Computed values

We ran harmonic transition-state theory on r2SCAN+rVV10//rev-vdW-DF2 on MoF<sub>2</sub>* + H* → MoF* + HF* on Mo(321) (remark: the same calculation in rev-vdW-DF2 missed its lab check on barriers) and found that its log10 of the forward rate coefficient in s⁻¹ per surface site at 200 °C, for unit coverages of the reactants is -8.3, its log10 of the forward rate coefficient in s⁻¹ per surface site at 300 °C, for unit coverages of the reactants is -4.4, its log10 of the forward rate coefficient in s⁻¹ per surface site at 400 °C, for unit coverages of the reactants is -1.7 and its 300 °C reverse rate constant per site at unit coverages, log10(k/s⁻¹) is 9.5. When CH<sub>3</sub>OH* → CH<sub>2</sub>OH* + H* on Ru(10-15) precovered with 2.2 tmm nm⁻² (1.35 nm² cell, tmm: trimethylenemethane) is calculated with harmonic transition-state theory on optB88-vdW//rev-vdW-DF2 (remark: the same calculation in rev-vdW-DF2 missed its lab check on clean surfaces' barriers; the layer rearranges into a lower form than its reference; the layer has a lower arrangement that the search missed; the barrier may be far too high, as the path may not begin at the reactant's lowest pose; counts from the reactant's rearranged layer; the top may be too high, as its layer is in a higher form than the reactant's; the search may have missed a lower arrangement of the layer), the log10 of the rate constant of the forward reaction in s⁻¹ at 200 °C is 5.6, the log10 of the rate constant of the forward reaction in s⁻¹ at 300 °C is 6.7, the log10 of the rate constant of the forward reaction in s⁻¹ at 400 °C is 7.4 and the 300 °C reverse rate constant per site at unit coverages, log10(k/s⁻¹) is 4.3. When the fragmentation of surface-bound Al(CH<sub>3</sub>)<sub>3</sub> into Al(CH<sub>3</sub>)<sub>2</sub> and CH<sub>3</sub> adsorbates on Al-terminated RuAl(100) after preadsorption of 5.6 × 10¹⁴ Cl atoms/cm² (simulation cell of 1.07 nm² in the surface plane) is calculated with harmonic transition-state theory on r2SCAN+rVV10//rev-vdW-DF2 (remark: the same calculation in rev-vdW-DF2 missed its lab check on clean surfaces' barriers; the search may have missed a lower arrangement of the layer), the log10 of the rate constant of the forward reaction in s⁻¹ at 200 °C is 7.1, the log10 of the rate constant of the forward reaction in s⁻¹ at 300 °C is 8.4, the log10 of the rate constant of the forward reaction in s⁻¹ at 400 °C is 9.3, the 300 °C reverse rate constant per site at unit coverages, log10(k/s⁻¹) is 6.7 and the log10 of the unblocked reaction probability per gas-surface encounter at 300 °C (no blocking by the layer) is 0.0. We ran harmonic transition-state theory on r2SCAN+rVV10//rev-vdW-DF2 on cleavage of hydrogen from surface-bound CNH, with CN and H both staying adsorbed, on NiAl(100) terminated by aluminum (remark: the same calculation in rev-vdW-DF2 missed its lab check on barriers) and found that its log10 of the rate constant of the forward reaction in s⁻¹ at 200 °C is -4.1, its log10 of the rate constant of the forward reaction in s⁻¹ at 300 °C is -1.0, its log10 of the rate constant of the forward reaction in s⁻¹ at 400 °C is 1.2 and its 300 °C reverse rate constant per site at unit coverages, log10(k/s⁻¹) is -1.3. We ran harmonic transition-state theory on RPBE//rev-vdW-DF2 on dissociation of H from adsorbed BHOC(CH<sub>3</sub>)(CHC(CH<sub>3</sub>)(O)), leaving BOC(CH<sub>3</sub>)(CHC(CH<sub>3</sub>)(O))* with H* also adsorbed, at Rh(100) (remark: a bond is so stretched that an adsorbate may be little more than its pieces) and found that its log10 of the rate constant of the forward reaction in s⁻¹ at 200 °C is 13.0, its log10 of the rate constant of the forward reaction in s⁻¹ at 300 °C is 13.1 and its log10 of the rate constant of the forward reaction in s⁻¹ at 400 °C is 13.1. When the reaction CHCHCHCC* + O* → CCHCHCC* + OH* on Ir(100) is calculated with harmonic transition-state theory on rev-vdW-DF2 (remark: this method missed its lab check on barriers; a lower minimum lies just before the saddle), the log10 of the forward rate coefficient in s⁻¹ per surface site at 200 °C, for unit coverages of the reactants is 8.6, the log10 of the forward rate coefficient in s⁻¹ per surface site at 300 °C, for unit coverages of the reactants is 9.3 and the log10 of the forward rate coefficient in s⁻¹ per surface site at 400 °C, for unit coverages of the reactants is 9.9. We ran harmonic transition-state theory on optB88-vdW//rev-vdW-DF2 on the step ZrI₄* + AlCl₃* → AlCl₃I* + ZrI₃* on ZrAl₃(110) (D0_23 structure, Al-terminated) (remark: the same calculation in rev-vdW-DF2 missed its lab check on barriers) and found that its log10 of the forward rate coefficient in s⁻¹ per surface site at 200 °C, for unit coverages of the reactants is -8.0, its log10 of the forward rate coefficient in s⁻¹ per surface site at 300 °C, for unit coverages of the reactants is -4.5, its log10 of the forward rate coefficient in s⁻¹ per surface site at 400 °C, for unit coverages of the reactants is -2.0 and its 300 °C reverse rate constant per site at unit coverages, log10(k/s⁻¹) is 4.5. When the reaction Cu(acac)2* → Cu(acac)* + acac* on Al-terminated θ-CuAl2(001) (acac: acetylacetonate) is calculated with harmonic transition-state theory on r2SCAN+rVV10//rev-vdW-DF2 (remark: the same calculation in rev-vdW-DF2 missed its lab check on barriers; the surface itself rearranges; the saddle has no imaginary mode on a rigid slab; it probably has a faster way to split; an earlier saddle may be higher), the log10 of the rate constant of the forward reaction in s⁻¹ at 200 °C is 7.1, the log10 of the rate constant of the forward reaction in s⁻¹ at 300 °C is 8.1 and the log10 of the rate constant of the forward reaction in s⁻¹ at 400 °C is 8.8. We ran harmonic transition-state theory on RPBE//rev-vdW-DF2 on the reaction AlH2(Cp)* → AlH(Cp)* + H* on Al/Cu-terminated η2-CuAl(001) (axes b < c < a) (remark: no saddle was found on the path) and found that its log10 of the rate constant of the forward reaction in s⁻¹ at 200 °C is 11.4, its log10 of the rate constant of the forward reaction in s⁻¹ at 300 °C is 11.8, its log10 of the rate constant of the forward reaction in s⁻¹ at 400 °C is 12.2, its 300 °C reverse rate constant per site at unit coverages, log10(k/s⁻¹) is 13.1 and its log10 of the reactive sticking probability at 300 °C is 0.0. We ran harmonic transition-state theory on rev-vdW-DF2 on the reaction Pt(MeCp)(CH3)* → Pt(MeCp)* + CH3* on Pt(111) (remark: this method missed its lab check on barriers; an adsorbate's ring lies on the surface, and has nearly left its metal) and found that its log10 of the rate constant of the forward reaction in s⁻¹ at 200 °C is 6.9, its log10 of the rate constant of the forward reaction in s⁻¹ at 300 °C is 8.0 and its log10 of the rate constant of the forward reaction in s⁻¹ at 400 °C is 8.7. When the surface reaction HI(ads) → H(ads) + I(ads) on tetragonal WSi<sub>2</sub>(112) (Si-terminated, O precoverage 14.5 nm⁻²) (simulation cell of 1.24 nm² in the surface plane) is calculated with harmonic transition-state theory on optB88-vdW//rev-vdW-DF2 (remark: the same calculation in rev-vdW-DF2 missed its lab check on clean surfaces' barriers; the surface itself rearranges; the layer has a lower arrangement that the search missed; the barrier may be too high, as the path starts above the reactants' lowest state; the layer rearranges into a higher form than its reference, and a lower one may exist; may include a further rebuilding of the surface), the log10 of the rate constant of the forward reaction in s⁻¹ at 200 °C is -9.8, the log10 of the rate constant of the forward reaction in s⁻¹ at 300 °C is -5.9 and the log10 of the rate constant of the forward reaction in s⁻¹ at 400 °C is -3.1. We ran harmonic transition-state theory on RPBE//rev-vdW-DF2 on the reaction Sc(Me-amd)3* → Sc(CH3NC(CH3)NCH2)(Me-amd)2* + H* on Sc/Si-terminated ScSi(010) (axes c < a < b) (Me-amd: N,N'-dimethylacetamidinate) and found that its log10 of the rate constant of the forward reaction in s⁻¹ at 200 °C is 3.2, its log10 of the rate constant of the forward reaction in s⁻¹ at 300 °C is 5.0, its log10 of the rate constant of the forward reaction in s⁻¹ at 400 °C is 6.3, its 300 °C reverse rate constant per site at unit coverages, log10(k/s⁻¹) is 3.6 and its log10 of the reactive sticking probability at 300 °C is -11.2.